* Zr–O bond cleavage in Zr(OH)₃-OZr(OH)₃ (a cluster model of ZrO₂) by H₃PO₄ in aqueous solution, microsolvated by 6 extra waters, 1 mol/L etchant, metal binds the entering ligand first: LC-ωPBE-D3(BJ)/SMD//B3LYP-D4 (remark: this method missed its lab check; includes the metal's uptake of water; the metal may hold too few waters; forms with a further bridge, which can be much lower, were left out) Gibbs energy of the reactant complex relative to the separated reactants (25 °C) -125.4 kJ/mol, Gibbs energy of the first transition state relative to the separated reactants (Zr-O forms, 25 °C) -80.2 kJ/mol, Gibbs energy of the intermediate relative to the separated reactants (with the bond whole and a new group other than water on the metal, 25 °C) -133.1 kJ/mol, Gibbs energy of the second transition state relative to the separated reactants (Zr-O breaks, 25 °C) -82.9 kJ/mol, Gibbs energy of the product complex relative to the separated reactants (25 °C) -130.3 kJ/mol
* threefold-coordinated As with a dangling bond, bonded to one As, one Ga and one In, near the interface of Al₂O₃ on the As-terminated In₀.₅Ga₀.₅As(001) surface, 1.4 Å into the In0.5Ga0.5As from interface 2, the lower As-terminated (001) face of In0.5Ga0.5As against Al2O3, total charge 0, reaction: among the atoms of As-Cl + H2O, a step that breaks As-Cl, Al-O, Al-O and O-H and forms As-O, O-H, O-Al, Al-Cl and Al-O: HISS (remark: one path at one site in one model; a more direct path may be much lower; an end point may not be fully relaxed; more than one step, with one saddle converged; not checked against measurements) energy of the transition state relative to the neutral passivated site alone and H2O in the gas 1.32 eV
* subsurface O_i in Ru(10-10), weakest-bound of 3 O_ads per cell (4.3 nm⁻²) taken to its lowest-energy O_sub site ≤ 2.15 Å deep, the rest remaining O_ads: rev-vdW-DF2 vibrational frequency of O in the fixed host (lowest of three modes) 297 cm⁻¹, vibrational frequency of O in the fixed host (middle of three modes) 380 cm⁻¹, vibrational frequency of O in the fixed host (highest of three modes) 588 cm⁻¹
* CHC(O)CHCC adsorbed on Al/Ru-terminated RuAl(110): rev-vdW-DF2 C-O bond length within the adsorbate 1.39 Å
* cubic AuAl₂ (purple gold) (Fm-3m), isolated 1.1 nm thick (100) slab, 7 atomic planes, top and bottom surfaces terminated by aluminum: DFT (r2SCAN) density of states at the Fermi level 0.348 states/(eV atom)
* amorphous In-Ga-Zn oxide (In:Ga:Zn = 3:1:1), O atom (bonded to 3 In and 1 Ga; to 2 In and 1 Ga without the defect; 3.15 Å from the defect) at interstitial H (charge -1; as a hydroxyl; nearest metals Zn at 2.3 Å, In at 2.4 Å, In at 2.5 Å, In at 3.0 Å and In at 3.2 Å): LAK on r2SCAN geometries (remark: such values missed their lab check; a learned potential made the glass; it may ionize in a larger cell; metals trap two of the electrons, and in HSE06 such forms are almost never as stable as charge +1) quadrupole coupling C_Q of ¹⁷O 2.64 MHz
* monoclinic gallium(III) oxide, defect pair of a C-on-O substitution and a S-on-O substitution (C(O)–S(O)), charge +1, spin 1/2, on the O site with 3 Ga at a mean 1.91 Å and the O site with 3 Ga at a mean 1.91 Å, about C1 symmetry, nucleus: Ga with 3 O at 1.80 to 1.82 Å and 1 S at 2.23 Å, 3.14 Å from the atom with the most spin: PBEsol on HSE06 geometries (remark: this charge is never the stable one; the isotropic part lacks core polarization) isotropic ⁶⁹Ga hyperfine coupling a 37.4 MHz, axial ⁶⁹Ga hyperfine coupling b (A∥ = a + 2b) 3.38 MHz
* α-cristobalite SiO2(101) with 4.9 single silanols per nm², reaction O-Zr(NEtMe)3* + NH2 → O-Zr(NEtMe)2(NMeCHMe)* + NH3 (hydrogen abstraction by a radical; following O-H* + Zr(NEtMe)4 → O-Zr(NEtMe)3* + HNEtMe; the grafted Zr is bonded to one O and one OH of the surface), 1.63 nm² cell: HSE06-D3(BJ)//r2SCAN+rVV10 (remark: the saddle may be that of another motion) calculated gap of the thin slab with its surface states (at the transition state) 2.55 eV
* 4H-silicon carbide (P6₃mc), Nb-on-Si substitution (Nb(Si)), 4H structure, k site of the Si sublattice, charge-neutral defect, 1 unpaired spin, mean over crystal directions: r2SCAN + T-matrix and Boltzmann transport (remark: this method missed its lab check; leaves out scattering by the defect's spin or reorientation; rough, as it's largely extrapolated to long waves; rough, as its electronic state depends on the k-points; the force constants are rough) lattice thermal conductivity at 300 K (1e21 defects/cm³) 54.6 W/(m K)
* HF₂⁻-mediated Si–O bond breaking with NH₄⁺ participation in the SiO₂ model compound Si(OSiH₃)(OH)F-OSiH₃ in water, 3 additional explicit water molecules, 1 M preassociated etchant, associative pathway: LC-ωPBE-D3(BJ)/SMD//B3LYP-D4 (remark: this method missed its lab check) Gibbs energy barrier at 25 °C (largest rise from the reactants or any minimum reached first) 46.0 kJ/mol, log10 of the Eyring rate per bond in s⁻¹ (25 °C, 1 mol/L of preassociated etchant) 4.7
* pristine Cu₂O (111) facet, O atom (bonded to H and C; donating 2 H bonds to O) of intact adsorbed acetylacetone (enol), θ = 0.81 nm⁻²: r2SCAN ΔSCF on r2SCAN+rVV10 geometries (remark: not checked against measurements; another termination may be more stable; the surface is metastable, as it has a lower form; includes a rearrangement of the slab; less sure, as electrons probably drifted into a level that the hole pulls down) core-level O 1s binding-energy shift (relative to O bonded to H and C in gaseous Hacac) 0.01 eV, final-state (screening) part of the O 1s shift (relative to O bonded to H and C in gaseous Hacac) -1.57 eV
* monoclinic zirconium dioxide (P2₁/c), defect pair of a Mg-on-Zr substitution and a Ta-on-Zr substitution (Mg(Zr)–Ta(Zr)), charge -2, spin 1/2, about C1 symmetry, nucleus: Zr with 7 O at 2.07 to 2.26 Å, 3.47 Å from the atom with the most spin: PBEsol on HSE06 geometries (remark: hardly checked against measurements for such a metal; the isotropic part is numerically unsure by about 3 MHz; the isotropic part lacks core polarization) isotropic ⁹¹Zr hyperfine coupling a -7.02 MHz
* added oxygen atom in amorphous Ti₄₂C₁₇N₄₁, mean of the supercells, without zero-point correction: PBEsol on rescaled r2SCAN geometries (remark: not checked against measurements; a most stable site has a host atom moved to another place, and a lower one may have been missed; a cell of the glass isn't fully settled; a learned potential made the glass) solution energy at the most stable site (per atom, from triplet O2 gas) -3.90 eV
* C adatom dangling bond above a second-layer C, backed by three Si, near the SiO₂/4H-SiC interface on the polar faces, 0.5 Å into the amorphous SiO2 from interface 1, the Si face, (0001), of 4H-SiC against SiO2, total charge 0, reaction: C• + HF → C-F + H: RPBE (remark: one path at one site in one model; the released atom ends up bonded, not free; an end point may not be fully relaxed; the path dips below its start; not checked against measurements) reaction energy (final less initial state) -0.11 eV
* amorphous In-Ga-Zn oxide (In:Ga:Zn = 2:3:1), Ga atom (bonded to 5 O; 3.66 Å from the defect) at interstitial H (charge -1; as H on metal; nearest metals Ga at 1.5 Å, Ga at 2.4 Å, Ga at 2.8 Å, Ga at 3.1 Å and Ga at 3.3 Å): LAK on r2SCAN geometries (remark: such values missed their lab check; a learned potential made the glass; usually not the lowest form at this charge; includes a lasting rearrangement of the glass) quadrupole coupling C_Q of ⁷¹Ga 13.4 MHz
* polar Pca2₁ ZrO₂ with cation-site fractions of 3.12% Mg and 3.12% Mo, fully relaxed at zero stress, one Zr₃₀MgMoO₆₄ special quasirandom structure, uniform switching path that exchanges the polar and spacer layers: r2SCAN+rVV10 (remark: this method missed its lab check; another path to the same state is lower; real films switch at far lower fields) intrinsic coercive field from the path's steepest slope (forward) 12.3 MV/cm, intrinsic coercive field from the path's steepest slope (backward) 12.9 MV/cm